Compound  Symmetry  Functional  Conduction-band density of states effective mass [m0]  Electron effective mass in the lightest direction [m0]  m*e along the heaviest axis [m0]  Splitting between the lowest and next conduction bands at the conduction band minimum [eV]  Density of states effective mass of holes mdh [m0]  Minimum eigenvalue of the hole effective-mass tensor [m0]
cubic LiPtScSn  F4̄3m  r2SCAN+rVV10  4.22  1.45  1.45  0.87  2.20  0.35